the intermediate species in Si–O bond rupture via F⁻ attack on SiH2(GeH3)-OH (a molecular model of SiGe) in aqueous medium (3 further explicit waters, etchant at 1 mol/L, associative path; at this point: adduct) was studied in ωB97M-V/SMD//B3LYP-D4, where its Wiberg bond order between the central Si and the leaving O equals 0.52, its IAO net charge q(Si) of the central atom equals 0.96 e, its partial charge on the leaving oxygen from intrinsic atomic orbital analysis equals -0.92 e and its WBI of the newly formed Si–F bond equals 0.36.
dissociation of adsorbed Al(CH3CH(CH2)CH3)(cyclopentadienyl) into adsorbed Al(cyclopentadienyl) and adsorbed CH3CH(CH2)CH3 on the Al-terminated (100) surface of NiAl was studied in r2SCAN+rVV10//rev-vdW-DF2 (remark: this method puts whole depositions too far uphill; an adsorbate's ring lies on the surface, and has nearly left its metal), where its ΔE of reaction with adsorbates at infinite separation equals -0.39 eV.
Within HSE06, a complex of a substitutional Y impurity at the Hf site and a substitutional Y impurity at the Zr site in HfZrO4 (Pc, no. 7) (chemically ordered alloy, most stable configuration at every charge state) (remark: not checked against measurements) is found to have a relaxation volume of the defect with charge 0 of 17.7 Å3, a rate of change of formation energy with (001) in-plane biaxial tensile strain at charge 0 of -266 meV/% and a strain derivative of the defect formation energy under uniaxial tension along [100], charge state 0 of -18 meV/%.
Within rev-vdW-DF2, the NH2 adsorption complex on clean Nb(110) (adsorbed as the whole molecule, 0.81 per square nanometre) (remark: the same calculation in r2SCAN+rVV10 missed its lab check) is found to have an adsorption energy, defined as E(adsorbate/surface) − E(surface) − E(free adsorbate) of -3.92 eV.
Within LDA, the polar Pca2₁ phase of ZrO2 with 12.5 cat.% Sc and compensating vacancies on 3.12% of O sites ((001) film, εxx = εyy = 0%, single SQS cell (Zr28Sc4O62)) (remark: not checked against measurements) is found to have a cell length a of 5.148 Å, a lattice parameter b of 5.025 Å and a c lattice parameter of 5.050 Å.
The band of the N-C stretch of CH3 bonded to N (mixed with the N-C stretch of CH2 bonded to C and N; C-C stretch of CH3 bonded to C; the highest in wavenumber of 3 such; one mode per cell) at the reacting site after the step N-H* + Hf(NEtMe)4 → N-Hf(NEtMe)3* + HNEtMe on β-Si3N4(0001) covered with NH2 (6.0 nm⁻²) and NH (6.0 nm⁻²) (in-plane cell area of 1.5 nm²) was studied in rev-vdW-DF2 (remark: such values missed their lab check in r2SCAN+rVV10; the product may have lower forms), where its harmonic frequency equals 1104 cm⁻¹.
the metathesis reaction In(C2H5)Cl2 + Zn(C2H5)2 → In(C2H5)2Cl + Zn(C2H5)Cl in the gas phase was studied in ωB97X-D3(BJ), where its r(In–Cl) of the reacting bond in the first reactant equals 2.31 Å, its In-Cl Mayer BO (reacting bond, reactant 1) equals 1.00, its Hirshfeld stockholder charge of the first reactant's indium atom equals 0.62 e, its d(Zn–C) of the reacting bond in the second reactant equals 1.96 Å, its Mayer bond order (MBO) of the reactive Zn–C bond in the second reactant equals 0.97 and its Hirshfeld (stockholder) charge of zinc in the second reactant equals 0.48 e.
amorphous Cr3Si (melt-quenched, begun with parallel moments) was studied in PBEsol (remark: from only one cell; a learned potential made the glass), where its minimum Si–Si nearest-neighbour separation equals 2.37 Å, its minimum Si–Cr nearest-neighbour separation equals 2.25 Å and its minimum Cr–Cr nearest-neighbour separation equals 2.18 Å.
wurtzite ZnO with Cd on 8.33% of the cation sites ((0001) film at -1% biaxial strain, one quasi-random Zn44Cd4O48 cell, lowest unconstrained path found for polarization reversal in 48 formula units) was studied in r2SCAN+rVV10 (remark: not checked against measurements), where its transition-state energy for polarization switching, relative to the initial polar state equals 68.5 meV per formula unit.
Within HSE06-D3(BJ) on r2SCAN+rVV10 geometries, an antiparallel bilayer of H-WTe2 on PtS2 in AbC AcA stacking (sites lettered from the bottom, anions in capitals, strained to a common lattice) (remark: not checked against measurements) is found to have an electrostatic potential step Δφ across the slab (vacuum above minus below) of 326.6 mV.
The reaction O-H* + GaCl3 → O-GaCl2* + HCl (first ligand exchange) on α-cristobalite SiO2(101) with 4.9 single silanols per nm² (1.63 nm² cell) was studied in r2SCAN+rVV10, where its TS bond length of the new H-Cl bond equals 1.50 Å, its TS bond length of the new Ga-O bond equals 1.91 Å, its TS bond length of the scissile O-H bond equals 1.26 Å, its TS bond length of the scissile Ga-Cl bond equals 2.66 Å and its lower limit of the transition-state imaginary vibrational frequency equals 400 cm⁻¹.
An In atom (bonded to 5 O; 3.63 Å from the defect) at interstitial H (charge +1; as a hydroxyl; nearest metals Ga at 2.5 Å, In at 2.6 Å, Ga at 2.6 Å, In at 2.7 Å and In at 2.8 Å) in amorphous mixed oxide of indium, gallium and zinc in the atomic proportions 3:2:1 was studied in LAK on r2SCAN geometries (remark: such values missed their lab check, which had only other elements; a learned potential made the glass), where its ¹¹⁵In C_Q equals 295 MHz.
silicon-doped GaSb (F-43m) with a dopant concentration of 5.5×10²⁰ atoms/cm³ (3.12% of the antimony replaced) (non-SOC calculation, ordered array of charge-neutral dopants, undoped r2SCAN+rVV10 cell parameters) was studied in r2SCAN (remark: not checked against measurements), where its conduction valley offset ΔEL from the band edge (undoped host) equals 0.194 eV, its doping-induced shift of the L valley relative to the conduction band edge equals -0.010 eV, its energy of the Δ valley (0.81 of the way from Γ to X) above the conduction band minimum in the undoped host equals 0.557 eV and its Δ(E_valley − Ec), doped minus undoped, for the CB valley at 0.81 of Γ→X equals -0.013 eV.
Si on C's site next to vanadium (V, which isn't a vacancy) on Si's site in 4H-SiC (P63mc) (4H polytype, charge 0, spin 1/2, on the quasi-cubic site of C and the quasi-cubic site of Si, about C1 symmetry, nucleus: Si with 3 C at 1.88 to 1.89 Å and 1 Si at 2.19 Å, 3.77 Å from the atom with the most spin) was studied in HSE06 (remark: the isotropic part lacks core polarization), where its weakest principal silicon-29 hyperfine coupling equals -14.1 MHz, its ²⁹Si hyperfine parameter A2 (principal values ordered by magnitude) equals -14.3 MHz and its largest-magnitude principal value of the ²⁹Si hyperfine tensor equals -18.7 MHz.
The band of the Ga-O stretch of O bonded to Ga and Si (mixed with the Si-O stretch of O bonded to Ga and Si; 2 modes per cell) at the reacting site after the step O-H* + O-SiH2(NHtBu)* → (O)2SiH2* + tBuNH2 (earlier: SiH2(NHtBu)2 binds at O-H and loses NHtBu as tBuNH2) on a-InGaZnO4 (6.9 OH/nm²) (in-plane cell area of 1.2 nm²) was studied in r2SCAN+rVV10 (remark: not checked against measurements; one small patch, and a learned potential made the glass; the product may have lower forms), where its per-cell infrared absorption intensity for light polarized normal to the surface equals 11 km/mol.
An O atom (neighbours Ga at 1.88 Å (which has 5 O), Ga at 1.92 Å (5 O), Ga at 1.92 Å (5 O)) in amorphous In-Ga oxide (In:Ga = 1:5) (defect-free, quenched sample 7, 1 eV broadening, energy scale calibrated to ZnO's measured peak) was studied in LAK with a full core hole on r2SCAN geometries (remark: such values missed their lab check; a learned potential made the glass), where its photon energy at which the O K-edge absorption cross section first reaches 0.25 Mb equals 533.10 eV, its O K-edge XAS centroid (528–548 eV) equals 539.04 eV, its location of the 1st of 3 maxima in the O K-edge absorption cross-section equals 535.1 eV, its O K-edge absorption peak energy (2nd of 3 peaks) equals 537.4 eV and its energy position of peak 3 of 3 in the O K-edge absorption spectrum equals 544.0 eV.
One impact of a neutral 15 eV Ar atom on WS2 (monolayer) (θi = 0° from the normal, aim point 0.1 Å off the center of the widest top-layer gap, impact parameter b = 1.73 Å (top S) and 1.87 Å (top S), T_slab = 0 K, depth = 0 at the topmost host atom, positive downward) was studied in r2SCAN molecular dynamics (remark: one trajectory, not a mean), where its kinetic energy of the substrate at t = 1.3 fs equals 0.00 eV, its kinetic energy of the substrate at t = 8.9 fs equals 0.00 eV, its kinetic energy of the substrate at t = 16.7 fs equals 0.02 eV, its kinetic energy of the substrate at t = 25 fs equals 0.29 eV, its kinetic energy of the substrate at t = 33.3 fs equals 1.54 eV and its kinetic energy of the substrate at t = 39.1 fs equals 2.45 eV.
An O atom (bonded to 2 In and 1 Ga; 2.53 Å from the defect) at an O vacancy holding two H (charge 0; as two H on metals; the missing O was bonded to 2 Ga and 1 Zn; nearest metals Ga at 1.6 Å, Ga at 2.1 Å, Zn at 2.1 Å, Ga at 3.2 Å and In at 3.5 Å) in amorphous In-Ga-Zn oxide (In:Ga:Zn = 10:1:1) was studied in LAK on r2SCAN geometries (remark: such values missed their lab check; a learned potential made the glass; includes a lasting rearrangement of the glass), where its oxygen-17 quadrupolar coupling C_Q equals 4.90 MHz.
Within r2SCAN molecular dynamics, the recoil ejection of SiF3 from the surface of (2×1)-reconstructed Si0.5Ge0.5(100) surface with one H bonded to each dimer atom and 4.9 HF per nm² added afterward (kick along the outward normal to the group SiF3 as a whole, which has 1 Si-Ge bond to the surface and whose Si lies 1.44 Å below the highest atom, 1.22 nm² cell at 0 K, one trajectory after a recoil of 4.797 eV, the departing fragment being the kicked atoms with any ligands that hung on them, less any that have broken away) (remark: may be off, as the trajectory didn't conserve energy well) is found to have a decelerating force on the departing fragment at 170.8 fs of -0.04 eV/Å and a decelerating force on the departing fragment at 227.8 fs of 1.37 eV/Å.
An O atom (bonded to 4 Ga; 3.58 Å from the defect) at an O vacancy (charge +2; the missing O was bonded to 3 Ga; nearest metals Ga at 1.7 Å, Ga at 2.0 Å, Ga at 2.8 Å, Ga at 3.3 Å and Ga at 3.3 Å) in Ga2O3 in the amorphous state was studied in LAK on r2SCAN geometries (remark: such values missed their lab check; a learned potential made the glass; includes a lasting rearrangement of the glass), where its oxygen-17 quadrupolar coupling C_Q equals 2.04 MHz.
Within binary-encounter-Bethe (BEB) theory on G0W0 levels//ωB97X-D3(BJ), gaseous AlH2(iBu) (name: dihydrido(isobutyl)aluminium) (remark: this method missed its lab check) is found to have a peak electron-impact total ionization cross section (TICS) of 16.0 Å².
A C atom (bonded to 3 H and C; one of 3 alike) of intact adsorbed dicobalt hexacarbonyl tert-butylacetylene on distorted cubic TaN(100) without adsorbates (adsorbed at an areal density of 0.65/nm²) was studied in PBEsol ΔSCF on r2SCAN+rVV10 geometries (remark: its lab check passed, but had no case like this; the thin slab distorts; the surface is metastable, as it has a lower form; a lower magnetic state wasn't used; partly dissociated, with a bond stretched by over 18%; the slab is probably too thin, so it may be 0.4 eV off; the hole is probably overscreened in this small cell; a charge-transfer final state, so the main line may lie higher), where its binding energy of the C 1s photoemission line (zero at the Fermi level, calibrated using one measured line) equals 284.59 eV.
Within r2SCAN+rVV10, the ligand transfer F* + SiHCl(CH3)2 → Cl* + SiHF(CH3)2, which hands Cl to a top Pb atom (originally bonded to 7 F) on β-PbF2 (111) surface (surface area of 1.35 nm² per cell) (remark: this method missed its lab check on barriers; a more strongly bound state lies off this path) is found to have an overall barrier including desorption (largest rise from any state to a later one) of 0.43 eV.
Within r2SCAN, vacancy-assisted K migration in RuAl (Pm-3m, no. 221) (Ru-site substitutional–vacancy pair, vacancy also on the Ru site) (remark: not checked against measurements; an upper bound; activation energies built on it missed their lab check) is found to have an Em (3D) of 2.48 eV and a highest transition-state energy among the impurity hops, referenced to the ground-state impurity–vacancy complex of 0.50 eV.